Computed values

[r²SCAN] Yb4Rh7As6 in Im-3m: average net Bader charge per Yb atom = 1.51 e, average net Bader charge per Rh atom = -0.46 e, average net Bader charge per As atom = -0.47 e
[r²SCAN] ScRuSn in P4/nmm: imaginary part of the interband dielectric function at 3 eV = 13, imaginary part of the interband dielectric function at 5 eV = 7.0
[r²SCAN] BaSr2Cd4 in Immm: imaginary part of the interband dielectric function at 0.5 eV = 80, imaginary part of the interband dielectric function at 0.75 eV = 45, imaginary part of the interband dielectric function at 1 eV = 27, imaginary part of the interband dielectric function at 1.25 eV = 21, imaginary part of the interband dielectric function at 1.5 eV = 16, imaginary part of the interband dielectric function at 2 eV = 7.4
[r²SCAN+rVV10 shifted to the HSE06 gap] BaY2Te4 in Cmcm: refractive index n along [100] at λ = 589 nm = 3.12, n_b(589 nm) = 3.06, c-axis refractive index at 589 nm = 3.13